First-principles data

Pt6TeSe10S, freestanding sheet / r2SCAN (remark: doubtful: it includes the strain energy of another functional's geometry) / mixing enthalpy ΔH_mix with respect to Pt3Se5S and Pt3TeSe5 in the same 2D structure -0.357 meV atom⁻¹